First-principles data

DFT (PBE) run on LaNi2SnSi [I4mm], on the lattice of LaNi2SnGe finished: DOS near EF (about ±0.2 eV) = 0.783 states/eV per atom
DFT (PBEsol) run on Ti2W2Cu [Cm], ε_[010] = +2%, uniaxial finished: DOS near EF (about ±0.2 eV) = 1.007 states/eV per atom, total energy per atom referenced to zero strain = 2.017 meV/atom, uniaxial stress (+ tensile, − compressive) = 2.324 GPa